DFT results

formula  space group  method  calculated bandgap [eV]
Au2AsPO8  C2  HSEsol  3.3